First-principles data

A C atom (bonded to 2 H and 2 C; 3.4 Å above the adsorbate-free surface's top heavy atom) of intact adsorbed HexSH on bare Ru(0001) surface (at a coverage of 0.99/nm²) was studied in PBEsol ΔSCF on r2SCAN+rVV10 geometries (remark: its lab check passed, but had no case like this; at best metastable, as a reacted form is lower), where its core-level C 1s binding energy (from the Fermi level, calibrated to one measured line) equals 284.69 eV.
A C atom (in C8H21HfN2O; bonded to 2 H, N and C; one of 4 alike) of the adsorbed product of the step O-Hf(NEt2)3* + H2O → O-Hf(NEt2)2(OH)* + HNEt2 (earlier: Hf(NEt2)4 binds at O-H and loses NEt2 as HNEt2) on OH-terminated m-HfO₂(1̄11) (terminal OH: 2.3 nm⁻², bridging OH: 2.3 nm⁻²) (at a coverage of 0.76/nm²) was studied in HSE06 ΔSCF on r2SCAN+rVV10 geometries (remark: its lab check passed, but had no case like this; the product may have lower forms), where its core-level C 1s binding energy (from the vacuum level of the adsorbate-free surface, calibrated to one measured line) equals 290.76 eV.
A C atom (in C4H15HfN2O3Si; bonded to 3 H and N; C-N 1.47 Å; one of 3 alike) of the adsorbed product of the step Hf-O-H* + SiH(NMe2)3 → Hf-O-SiH(NMe2)2* + HNMe2 (earlier: HfCl4 binds at O-H and loses Cl as HCl, then H2O replaces the grafted group's Cl with OH, releasing HCl (three times)) on OH-terminated α-cristobalite SiO₂(101) bearing 4.9 single Si–OH groups per square nanometer (at a coverage of 0.61/nm²) was studied in PBEsol ΔSCF on r2SCAN+rVV10 geometries (remark: its lab check passed, but had no case like this; the product may have lower forms), where its core-level C 1s binding energy (from the vacuum level of the adsorbate-free surface, calibrated to one measured line) equals 291.67 eV.
Within PBEsol ΔSCF on r2SCAN+rVV10 geometries, a C atom (in C12H33HfN4; bonded to 3 H and C; C-C 1.53 Å; one of 3 alike) of reacted Hf(NEtMe)4 (turned into C12H33HfN4 (with H from the slab, on O)) on silicon (100) surface (2×1) whose dimers each carry one hydrogen atom and one OH group, with all the groups on the same side of the row (at a coverage of 0.42/nm²) (remark: its lab check passed, but had no case like this; other products may be lower) is found to have a core-level C 1s binding energy (from the vacuum level of the adsorbate-free surface, calibrated to one measured line) of 289.62 eV.
Within HSE06 ΔSCF on r2SCAN+rVV10 geometries, a C atom (in CH3; bonded to 3 H, and to Al of the surface) of reacted SiMe3(OMe) (split into C3H9OSi (on Al and O) and CH3 (on Al)) on bare α-Al₂O₃ (0001) substrate (at a coverage of 0.73/nm²) (remark: its lab check passed, but had no case like this; other products may be lower) is found to have a core-level C 1s binding energy (from the vacuum level of the adsorbate-free surface, calibrated to one measured line) of 288.11 eV.